Computed values

According to rev-vdW-DF2//r2SCAN+rVV10, the ligand transfer O* + CF4 → O-CF3* + F*, which hands F to a top Ti atom (originally bonded to 5 O) on bare anatase TiO2(101) (1.55 nm² cell) (remark: not checked against measurements) has an activation energy from the adsorbed state of 2.25 eV, a transition state energy with respect to the separated reactants of 2.06 eV, an E$_b$,rev of 3.19 eV and an overall barrier (largest rise from any state to a later one) of 2.25 eV.

According to DFT-PBEsol, diffusion of the pair of substitutional C and a vacancy on N sites along the (11-21) twin boundary in WC-type TaN (remark: not checked against measurements) has an E$_{seg}$ relative to the same defect in bulk TaN (negative = bound) of -1.46 eV.

At the PBE0-D3(BJ)/SMD//B3LYP-D4 level, Si–Si bond breaking by F⁻ attack on SiH$_2$(SiH$_3$)-SiH$_3$ in water (cluster model for Si) (1 M etchant, 6 more waters treated explicitly, associative channel) (remark: this method missed its lab check) shows a Gibbs free energy of the product complex relative to the separated reactants at 25 °C of -10.2 kJ/mol.

According to r2SCAN+rVV10, a Si-for-S substitution in triclinic ordered GeSe$_{0.25}$S$_{0.75}$ (space group P-1, triclinic) (atomically ordered alloy, substitution at the 2i Wyckoff site, 3 neighbouring Ge atoms, average site–Ge distance 2.44 Å) has a N$_{unpaired}$ (q = +4) of 0.0, a N$_{unpaired}$ (q = +2) of 0.0, a N$_{unpaired}$ (q = 0) of 0.0, a N$_{unpaired}$ (q = -1) of 1, a N$_{unpaired}$ (q = -2) of 0.0 and a μ_Si in the PAW sphere at defect charge state q = -1 of 0.09 Bohr magnetons.

According to optB88-vdW//rev-vdW-DF2, the reaction N(CH3)2* → CH3NCH2* + H* on Al-terminated NiAl(100) (remark: the same calculation in rev-vdW-DF2 missed its lab check; the barrier may be too low, as DFT didn't follow the whole path) has an intrinsic activation energy of the surface step, from the adsorbed reactant of 0.83 eV.

According to DD-RSH-CAM, a Li-for-Bi substitution in monoclinic BiSbTe$_3$ (space group P2/m, monoclinic) (chemically ordered alloy) (remark: a further charge may be stable; this method missed its lab check) has a highest stable charge state of 0.00 e and a lowest stable net charge of -2 e.

According to DFT-HSE06, an Al-for-Hf substitution next to a Nb-for-Hf substitution in m-HfO$_2$ (charge +1, spin 1/2, about C1 symmetry, nucleus: Nb with 7 O at 1.94 to 2.27 Å, part of the defect, 4.04 Å from the atom with the most spin) (remark: a lower, rearranged state exists) has a net unpaired spin inside the atomic Voronoi polyhedron of -0.001 electrons and a d-projected spin magnetization within the atom's PAW sphere of -0.001 electrons.

According to r2SCAN ΔSCF on HSE06 geometries, a Si atom (bonded to 3 N at 1.75 to 1.79 Å and 1 Si at 2.42 Å; 1.5 Å from the defect's centre; 0.5 Å into the amorphous Si3N4 from the interface) at an O vacancy (charge -1; spin moment 1 μB; 0.3 Å into the amorphous Si3N4 from the interface) in a stack of SiO$_2$ film on Si$_3$N$_4$ (remark: atoms' shifts narrowly missed their lab check; one small model of the interface; the mean of any spin-split line; the carrier is trapped on other atoms nearby; the frozen core made Si's shifts 12% too large in test molecules) has a Si 2p BE shift (reference: mean peak position inside the amorphous Si$_3$N$_4$, defect absent) of -0.54 eV.

According to RPBE//rev-vdW-DF2, SiH$_3$Cl* → SiH$_2$Cl* + H* on δ-Ni$_2$Si(100) (b < a < c), Ni-terminated, 13.4 Si nm⁻² precoverage (1.05 nm² surface supercell) (remark: the surface itself rearranges) has an activation barrier for the back reaction starting from separately adsorbed products of 1.97 eV and a saddle-point energy with respect to the gaseous reactant of 0.85 eV.

At the HSE06//r2SCAN+rVV10 level, the reaction O(surface) + 2 HF(g) → 2 F(surface) + H2O(g) on restructured fluorinated hexagonal-La$_2$O$_3$(0001) slab with F, after exchanging 3.3 O per nm² for 2 F each (surface unit cell of 1.20 nm²) (remark: not checked against measurements; a rebuilt layer, which a real surface needn't reach; the slab may be too thin) shows an avg. reaction energy, zero to current coverage of -2.12 eV and an average reaction energy from 2.5 per nm² to this coverage of -2.39 eV.

At the DFT-r2SCAN level, Cd-doped 3C-SiC (F-43m, 7.6×10²⁰ cm⁻³, 1.56% of Si sites substituted) (without spin-orbit coupling, periodic arrangement of neutral dopant atoms, undoped bulk r2SCAN cell dimensions) (remark: not checked against measurements) shows a magnetic moment per dopant atom of 2 Bohr magnetons, a local magnetic moment of Cd of 0.19 Bohr magnetons and a magnetic moment on the nearest neighbors of Cd of 0.67 Bohr magnetons.

At the HSE06 on r2SCAN geometries level, a Ga atom (bonded to 4 O; 3.94 Å from the defect) at an O vacancy (charge 0; the missing O was bonded to 2 Ga and 1 Zn; nearest metals Ga at 1.2 Å, Ga at 1.6 Å, Zn at 2.1 Å, Zn at 2.8 Å and Ga at 3.2 Å) in amorphous Ga-Zn oxide (Ga:Zn = 1:1) (remark: such values missed their lab check; a learned potential made the glass) shows a ⁷¹Ga quadrupolar coupling constant C_Q of -10.1 MHz.